We ran r2SCAN on r2SCAN+rVV10 geometries on reacted BH3 (split into B (on Ir and O), 2 × H (on Ir) and OH (with O from the slab, with no bond to the surface)) on (2×2) phase of fcc-site O on Ir(111) at 1/4 ML coverage (adsorbed at an areal density of 0.98/nm²) (remark: other products may be lower) and found that its work function with the adsorbate is 5.41 eV.
We ran r2SCAN on r2SCAN+rVV10 geometries on adsorbed atomic F on adsorbate-free Rh(111) (adsorbed at an areal density of 1.01/nm²) and found that its work function with the adsorbate is 5.32 eV.
We ran r2SCAN on r2SCAN+rVV10 geometries on reacted GaMe3 (split into C2H6Ga (on O) and CH3 (on Mo)) on 0.5 ML O(3-fold hollow)/Mo(110)-(2×1) (adsorbed at an areal density of 0.89/nm²) (remark: other products may be lower) and found that its work function with the adsorbate is 4.31 eV.
We ran r2SCAN on r2SCAN+rVV10 geometries on reacted Ge(OMe)4 (split into C3H9GeO3 (on Cu) and CH3O (on Cu)) on bare Cu(111) (coverage 1.14 per nm²) (remark: other products may be lower) and found that its work function with the adsorbate is 3.94 eV.
We ran r2SCAN on r2SCAN+rVV10 geometries on intact adsorbed C2H6 on Ru(0001) with one hcp-bound O atom per four top-layer Ru atoms (2×2 periodicity) (adsorbed at an areal density of 0.99/nm²) and found that its work function with the adsorbate is 4.78 eV.
When intact adsorbed acetic acid on bare RuAl(110) (coverage 1.00 per nm²) is calculated with r2SCAN on r2SCAN+rVV10 geometries, the work function with the adsorbate is 4.08 eV.
When reacted MoF6 (split into F4Mo (on Ni and Si) and 2 × F (on Si)) on clean (010)-oriented NiSi surface (Pnma convention, b shorter than a and c) (adsorbed at an areal density of 0.89/nm²) is calculated with r2SCAN on r2SCAN+rVV10 geometries (remark: the thin slab distorts; the surface is metastable, as it has a lower form; other products may be lower), the work function with the adsorbate is 5.66 eV.
When intact adsorbed MoOCl4 on TiN(111) with a complete O monolayer at the would-be N positions and 1/3 ML of H bound to O (adsorbed at an areal density of 1.08/nm²) is calculated with r2SCAN on r2SCAN+rVV10 geometries (remark: an idealized termination; a bond of the surface opens), the work function with the adsorbate is 5.69 eV.